Calculated properties

CrF₃(011̄2) at its fivefold site, top Cr atom (originally bonded to 5 F) carrying 3 acac (the surface has 3 F fewer), A = 1.27 nm² per surface cell / r2SCAN+rVV10 (remark: a state may be metastable; crowded by its periodic images) / Bader charge of the Cr atom 2.00 e / total Bader charge of the ligands -1.53 e / outward displacement of the Cr atom 1.99 Å / length of the Cr atom's shortest bond to the surface 1.97 Å / number of the Cr atom's remaining bonds to the surface 3
cristobalite-like germanium diselenide (No. 122), Cr replacing Ge / r2SCAN+rVV10 / Bader charge of the Cr atom (defect charge -3) 1.20 e